First-principles data

[DD-r2SCAN] alpha-quartz silica [P3_221], Re substituting for Si, total magnetic moment 1 μB for q = +2 and 2 μB for q = +1: mass-weighted displacement ΔQ between the charge states (+2/+1) = 2.48 amu^½ Å, largest displacement of an atom between the charge states (+2/+1) = 0.29 Å
[HISS] wurtzite gallium nitride [P6_3mc], F substituting for N, total magnetic moment 1 μB for q = +1 and 0 μB for q = 0 (remark: one charge is never the lowest (negative U)): mass-weighted displacement ΔQ between the charge states (+1/0) = 5.34 amu^½ Å, largest displacement of an atom between the charge states (+1/0) = 0.49 Å
[hybrid DFT (HSE06)] interstitial H atom in the vicinity of the a-HfO2/a-InGaZnO4 interface, z = 0.3 Å into a-HfO2 (z = 0 at interface 1), nearest bonded atoms 1 O at q = +1, 1 In and 1 Zn at q = -1 (remark: one site in one model; one charge is only metastable; its depth differs with its charge; this method missed its lab check; includes rebonding): mass-weighted displacement ΔQ between the charge states (+1/-1) = 12.2 amu^½ Å
[hybrid DFT (HSE06)] α-germanium, Re substitutional, total magnetic moment 1 μB for q = 0 and 0 μB for q = -1: mass-weighted displacement ΔQ between the charge states (0/-1) = 0.98 amu^½ Å, largest displacement of an atom between the charge states (0/-1) = 0.04 Å
[hybrid DFT (HSE06)] β-silicon nitride, S substituting for N, N site, CN = 3 (Si), d_avg = 1.73 Å, M = 0 μB (q = +1), 1 μB (q = 0) (remark: one charge is never the lowest (negative U)): mass-weighted displacement ΔQ between the charge states (+1/0) = 4.84 amu^½ Å, largest displacement of an atom between the charge states (+1/0) = 0.84 Å
[hybrid DFT (HSE06)] baddeleyite-type hafnium oxide, Ag substituting for Hf, total magnetic moment 0 μB for q = +1 and 1 μB for q = 0 (remark: one charge is never the lowest (negative U)): mass-weighted displacement ΔQ between the charge states (+1/0) = 4.20 amu^½ Å, largest displacement of an atom between the charge states (+1/0) = 0.62 Å
[HISS] diamond cubic Si [Fd-3m], interstitial Au, net spin 0 μB at charge +1 and 1 μB at charge 0 (remark: one charge is never the lowest (negative U)): mass-weighted displacement ΔQ between the charge states (+1/0) = 16.40 amu^½ Å, largest displacement of an atom between the charge states (+1/0) = 1.14 Å
[DD-r2SCAN] wurtzite AlN [P63mc], Sn on Al's site, net spin 1 μB at charge 0 and 0 μB at charge -1 (remark: one charge is never the lowest (negative U)): mass-weighted displacement ΔQ between the charge states (0/-1) = 3.75 amu^½ Å, largest displacement of an atom between the charge states (0/-1) = 0.64 Å
[HISS] sapphire (alumina), Fe substituting for Al, total magnetization (μB): 4 for q = +1, 5 for q = 0, metastable minimum for q = +1: mass-weighted displacement ΔQ between the charge states (+1/0) = 1.44 amu^½ Å, largest displacement of an atom between the charge states (+1/0) = 0.14 Å
[DFT (r2SCAN)] zinc-blende SiGe, Ge interstitial, ordered alloy, total magnetic moment 1 μB for q = +1 and 0 μB for q = 0, metastable configuration for q = +1 (remark: one charge is never the lowest (negative U); the same atoms are lower as another defect; one charge would lose its carrier to a band): mass-weighted displacement ΔQ between the charge states (+1/0) = 5.60 amu^½ Å, largest displacement of an atom between the charge states (+1/0) = 0.72 Å
[hybrid DFT (HSE06)] HfZrO4 [Pc], vacancy of O, on the O site with 2 Hf + 2 Zr neighbours at a mean 2.19 Å, net spin 1 μB at charge -1 and 0 μB at charge -2: mass-weighted displacement ΔQ between the charge states (-1/-2) = 1.99 amu^½ Å, largest displacement of an atom between the charge states (-1/-2) = 0.12 Å
[HISS] 4H-silicon carbide, defect pair of N substituting for C and an interstitial H atom, at the k site of C, total magnetic moment 1 μ_B for q = +1 and 0 μ_B for q = 0 (remark: one charge is never the lowest (negative U)): mass-weighted displacement ΔQ between the charge states (+1/0) = 1.24 amu^½ Å, largest displacement of an atom between the charge states (+1/0) = 0.29 Å
[DFT (r2SCAN)] CuAu-I ordered InGaAs2 [P-4m2], Ga on the As site, total magnetic moment 0 μB for q = 0 and 1 μB for q = -1 (remark: one charge would lose its carrier to a band): mass-weighted displacement ΔQ between the charge states (0/-1) = 3.93 amu^½ Å, largest displacement of an atom between the charge states (0/-1) = 0.14 Å
[hybrid DFT (HSE06)] disilicon dinitride oxide (Si2N2O) [Cmc2_1], N-site vacancy, total magnetic moment 0 μB for q = -1 and 1 μB for q = -2: mass-weighted displacement ΔQ between the charge states (-1/-2) = 1.55 amu^½ Å, largest displacement of an atom between the charge states (-1/-2) = 0.12 Å
[DFT (r2SCAN)] monoclinic zirconia, S substituting for O, O site, CN = 3 (Zr), d_avg = 2.09 Å, M = 1 μB (q = +1), 0 μB (q = 0) (remark: it has rearranged away from the named sites; one charge is never the lowest (negative U)): mass-weighted displacement ΔQ between the charge states (+1/0) = 2.51 amu^½ Å, largest displacement of an atom between the charge states (+1/0) = 0.32 Å
[DD-r2SCAN] IGZO (InGaZnO4) [P2/m], defect pair of Sn substituting for Ga and an O-site vacancy, cation-ordered model, O sublattice site surrounded by 1 Ga + 3 In at 2.15 Å on average, spin moment 0 μB at charge +3 and 1 μB at charge +2, higher-energy local minimum at charge +2 (remark: one charge is never the lowest (negative U); the pair isn't bound at some charges): mass-weighted displacement ΔQ between the charge states (+3/+2) = 7.89 amu^½ Å, largest displacement of an atom between the charge states (+3/+2) = 0.63 Å
[hybrid DFT (HSE06)] interstitial O atom in the vicinity of the a-HfO2/a-In3GaZn2O8 interface, d = 5.9 Å from interface 1 into a-HfO2, first shell: 2 Hf / 1 O (charge +2), 3 Hf (charge -2) (remark: one site in one model; the glass itself may hold the carrier; includes a wider rearrangement of the stack; the defect moves or rebonds away from this site; not converged with the cell's size; this method missed its lab check; includes rebonding): mass-weighted displacement ΔQ between the charge states (0/-2) = 19.1 amu^½ Å
[hybrid DFT (HSE06)] zinc-blende gallium arsenide [F-43m], defect pair of Si substituting for Ga and an As-site vacancy, total magnetic moment 0 μB for q = 0 and 1 μB for q = -1 (remark: the same atoms are lower as another defect): mass-weighted displacement ΔQ between the charge states (0/-1) = 5.65 amu^½ Å, largest displacement of an atom between the charge states (0/-1) = 0.62 Å
[hybrid DFT (HSE06)] oxygen vacancy near the a-Al2O3/a-SiO2 interface, distance to interface 2 = 3.0 Å, in a-SiO2, Si coordination number 2 (remark: one site in one model; not converged with the cell's size; this method missed its lab check; includes rebonding): mass-weighted displacement ΔQ between the charge states (+2/0) = 20.4 amu^½ Å
[hybrid DFT (HSE06)] hafnium silicate (HfSiO4) [I4_1/amd], O-site vacancy, total magnetic moment 0 μB for q = 0 and 1 μB for q = -1 (remark: one charge is never the lowest (negative U)): mass-weighted displacement ΔQ between the charge states (0/-1) = 5.74 amu^½ Å, largest displacement of an atom between the charge states (0/-1) = 0.39 Å
[hybrid DFT (HSE06)] B4 zinc oxide, O-site vacancy, total magnetic moment 1 μB for q = +1 and 0 μB for q = 0 (remark: one charge is never the lowest (negative U)): mass-weighted displacement ΔQ between the charge states (+1/0) = 5.43 amu^½ Å, largest displacement of an atom between the charge states (+1/0) = 0.36 Å
[hybrid DFT (HSE06)] interstitial O near the interface of amorphous Al2O3 on amorphous InGa3Zn2O8, 2.9 Å into the amorphous Al2O3 from interface 2, bonded to 4 Al at charge +2, bonded to 3 Al at charge -2 (remark: one site in one model; the glass itself may hold the carrier; the defect moves or rebonds away from this site; this method missed its lab check; includes rebonding): mass-weighted displacement ΔQ between the charge states (+2/0) = 12.4 amu^½ Å
[hybrid DFT (HSE06)] O vacancy near the interface of SiO2 on both polar faces of 4H-SiC, depth 5.3 Å in a-SiO2 from interface 2 with the C face (000-1) of 4H-SiC, site with 2 Si neighbours (remark: one site in one model; this method missed its lab check; includes rebonding): mass-weighted displacement ΔQ between the charge states (+2/0) = 15.6 amu^½ Å